PBEsol predicts that Ag2BrCl [Cmmm, no. 65] has a formation energy of -0.38 eV per atom.
PBEsol gives BaSrPt2O6 [Amm2, no. 38] a volume of 12.9 Å³ per atom.